Simulation summary

crystal; case; functional; remark; unsigned energy difference of the defect between the two domains [eV]
V_O at the 180° (100) DW in polar o-phase HfO2 (Pca2_1); with the tetragonal pattern reversed and the polar layers in register, charge 0, defect at (0.25, 0.75, 0.25) of the non-polar parent's cell, 3-fold O site, one defect per 51 Å² of wall; r2SCAN+rVV10; not checked against measurements; 0.000
La_Hf–V_O complex at the head-to-tail 90° (011) domain wall in orthorhombic Pca21 Hf0.5Zr0.5O2; a twin that exchanges b and c, by the operation (a,c,b), cations ordered in planes that alternate along a, charge +1, defect at (0, 0, 0) and (0.25, -0.25, -0.25) of the non-polar parent's cell, 3-fold O site, one defect per 75 Å² of wall; r2SCAN on r2SCAN+rVV10 geometries; "not checked against measurements; the periodic cell distorts the wall's potential step; uncorrected for its images' field, which can attract the wall"; 0.001
Y in place of Zr paired with a vacancy of O at the 180° domain wall on (010) in polar orthorhombic (Pca21) ZrO2; with the tetragonal pattern kept and the polar layers in register, charge +1, defect at (0, 0, 0) and (0.25, -0.25, -0.25) of the non-polar parent's cell, 3-fold O site, one defect per 54 Å² of wall; PBEsol on r2SCAN+rVV10 geometries; "not checked against measurements; uncorrected for its images' field, which can attract the wall; the defect changes its form as the wall passes"; 0.033
silicon substituted for hafnium at the head-to-tail 90° domain wall on the (011) plane of Hf0.5Zr0.5O2 (space group Pca2_1); a twin that exchanges b and c, by the operation (a,c,b), cations ordered in planes that alternate along a, charge 0, defect at (0, 0, 0) of the non-polar parent's cell, one defect per 75 Å² of wall; HSE06 on r2SCAN+rVV10 geometries; not checked against measurements; 0.002
paired Y_Hf and V_O at the 180° DW on (010) in o-Hf0.5Zr0.5O2 (Pca2_1); with the tetragonal pattern kept and the polar layers in register, cations ordered in planes that alternate along c, charge +1, defect at (0, 0, 0) and (0.25, -0.25, 0.25) of the non-polar parent's cell, 3-fold O site, one defect per 53 Å² of wall; HSE06 on r2SCAN+rVV10 geometries; "not checked against measurements; uncorrected for its images' field, which can attract the wall"; 0.076
Mg in place of Hf at the 180° domain wall on (010) in polar orthorhombic (Pca21) Hf0.5Zr0.5O2; with the tetragonal pattern kept and the polar layers in register, cations ordered in planes that alternate along c, charge -2, defect at (0, 0, 0) of the non-polar parent's cell, one defect per 53 Å² of wall; r2SCAN+rVV10; "not checked against measurements; uncorrected for its images' field, which can attract the wall"; 0.000
paired Y_Hf and V_O at the 180° DW on (100) in o-HfO2 (Pca2_1); with the tetragonal pattern reversed and the polar layers in register, charge +1, defect at (0, 0, 0) and (-0.25, -0.25, 0.25) of the non-polar parent's cell, 3-fold O site, one defect per 51 Å² of wall; r2SCAN on r2SCAN+rVV10 geometries; "not checked against measurements; uncorrected for its images' field, which can attract the wall"; 0.001
Gd dopant on the Al sublattice at the (21-30)-plane 180° domain wall in wurtzite AlN; an IDB* with a kink every 2½ cells, whose step moves those kinks, charge 0, one defect per 82 Å² of wall; LDA on r2SCAN+rVV10 geometries; not checked against measurements; 0.000
paired La_Zr and V_O at the 180° DW on (010) in o-ZrO2 (Pca2_1); with the tetragonal pattern kept and the polar layers in register, charge +1, defect at (0, 0, 0) and (-0.25, -0.25, -0.25) of the non-polar parent's cell, 3-fold O site, one defect per 54 Å² of wall; r2SCAN on r2SCAN+rVV10 geometries; "not checked against measurements; the defect's form is only metastable; uncorrected for its images' field, which can attract the wall; the defect changes its form as the wall passes"; 0.248
N in place of O at the 180° domain wall on (100) in polar orthorhombic (Pca21) ZrO2; with the tetragonal pattern reversed and the polar layers in register, charge -1, defect at (0.25, 0.75, 0.25) of the non-polar parent's cell, 3-fold O site, one defect per 51 Å² of wall; r2SCAN on r2SCAN+rVV10 geometries; "not checked against measurements; uncorrected for its images' field, which can attract the wall"; 0.001
As dopant on the N sublattice at the (21-30)-plane 180° domain wall in wurtzite AlN; an IDB* with a kink every 2½ cells, whose step moves those kinks, charge 0, one defect per 82 Å² of wall; PBEsol on r2SCAN+rVV10 geometries; not checked against measurements; 0.000
N in place of O at the head-to-tail 90° domain wall on (011) in polar orthorhombic (Pca21) Hf0.5Zr0.5O2; a twin that exchanges b and c, by the operation (a,c,b), cations ordered in planes that alternate along a, charge -1, defect at (0.25, 0.75, 0.75) of the non-polar parent's cell, 3-fold O site, one defect per 75 Å² of wall; PBEsol on r2SCAN+rVV10 geometries; "not checked against measurements; the periodic cell distorts the wall's potential step; uncorrected for its images' field, which can attract the wall"; 0.001
paired Al_Hf and V_O at the 180° DW on (100) in o-Hf0.5Zr0.5O2 (Pca2_1); with the tetragonal pattern reversed and the polar layers in register, cations ordered in planes that alternate along c, charge +1, defect at (0, 0, 0) and (-0.25, -0.25, -0.25) of the non-polar parent's cell, 3-fold O site, one defect per 51 Å² of wall; r2SCAN+rVV10; "not checked against measurements; the defect changes its form as the wall passes; the defect's form is only metastable; uncorrected for its images' field, which can attract the wall"; 0.117
Y dopant on the Al sublattice at the (21-30)-plane 180° domain wall in wurtzite AlN; an IDB* with a kink every 2½ cells, whose step moves those kinks, at -2% biaxial strain across the polar axis, charge 0, one defect per 81 Å² of wall; LDA on r2SCAN+rVV10 geometries; not checked against measurements; 0.000
paired Gd_Hf and V_O at the 180° DW on (010) in o-Hf0.5Zr0.5O2 (Pca2_1); with the tetragonal pattern kept and the polar layers in register, cations ordered in planes that alternate along c, charge +1, defect at (0, 0, 0) and (0.25, -0.25, 0.25) of the non-polar parent's cell, 3-fold O site, one defect per 53 Å² of wall; r2SCAN+rVV10; "not checked against measurements; uncorrected for its images' field, which can attract the wall"; 0.093
N dopant on the O site at the 180° (100) domain wall in orthorhombic Pca2_1 HfO2; with the tetragonal pattern kept and the polar layers in register, charge -1, defect at (0.25, 0.25, 0.25) of the non-polar parent's cell, 4-fold O site, one defect per 51 Å² of wall; r2SCAN+rVV10; "not checked against measurements; uncorrected for its images' field, which can attract the wall"; 0.006